First-principles data

Formula  Symmetry  Case  Method  Result
RuC4O4F6  P-1  -  HSE  highest Ru on-site moment magnitude within atom-centered spheres 0.76 μB
zirconium titanium zinc carbide (ZrTi2ZnC)  P4/mmm  -  r²SCAN  shortest Ti–C distance 2.09 Å; shortest Zr–C distance 2.24 Å; shortest Zr–Zn distance 2.96 Å
lanthanum palladium fluoride (LaPdF6)  P-1  -  r²SCAN  linear pressure coefficient of Eg -37.7 meV/GPa; calculated V(dE_g/dV) 1.39 eV; calculated aV (lowest direct gap) 1.38 eV; d(log moment)/d(log volume) 0.02; modulus of hydrostatic compression 36.8 GPa
La12In3Bi intermetallic  P4/mmm  -  r²SCAN  stiffness matrix element C11 57.1 GPa; stiffness matrix element C12 24.5 GPa; stiffness matrix element C13 26.3 GPa; stiffness matrix element C33 59.1 GPa; stiffness matrix element C44 27.8 GPa; stiffness matrix element C66 25.3 GPa
In4P6N12S  Cm  -  r²SCAN  mean atoms-in-molecules (AIM) basin volume for In 20.6 Å3; mean atoms-in-molecules (AIM) basin volume for P 3.5 Å3; mean atoms-in-molecules (AIM) basin volume for N 15.2 Å3; mean atoms-in-molecules (AIM) basin volume for S 25.1 Å3
Sc6Mg2Fe intermetallic  Amm2  -  r²SCAN  μ0M 0.011 T; spin polarization at the Fermi level 13 %
Pd7SbAs2  I4/mmm  Sb-121 Mossbauer data  r²SCAN  Sb isomer shift δ (vs. InSb) 0.71 mm/s; antimony nuclear quadrupole coupling e²Qq -0.62 mm/s; EFG Vzz (Sb) 1.41 ×10²¹ V/m²; EFG asymmetry (Sb) 0.00
In2SnI2Br2  C2/m  -  r²SCAN+rVV10 shifted to the HSE06 gap  index of refraction at 589 nm for light polarized 10° from the c-axis 2.67; index of refraction along b at a wavelength of 589 nm 3.04; refractive index at 589 nm for light polarized almost perpendicular to the bc plane 3.38
Ba3AlO4F  Pnma  -  HSE  calculated Eg^dir 5.82 eV; calculated Eg (with SOC) 5.76 eV
Pd6SnBi  P4/mmm  -  r²SCAN  reflectance at a wavelength of 450 nm 64 %; reflectance at a wavelength of 550 nm 66 %; reflectance at a wavelength of 633 nm 67 %; reflectance at a wavelength of 650 nm 67 %
FeCoSi2  P21  -  r²SCAN  stiffness matrix element C11 411 GPa; stiffness matrix element C12 145 GPa; stiffness matrix element C13 143 GPa; stiffness matrix element C22 416 GPa; stiffness matrix element C23 144 GPa; stiffness matrix element C33 413 GPa
SrSiN2  P2_1/c  -  r²SCAN  shear modulus μ 38.7 GPa; elastic modulus 104 GPa; Poisson's ratio 0.34; D_calc 4.33 g/cm^3; modulus of hydrostatic compression 107 GPa; universal anisotropy index A^U 2.6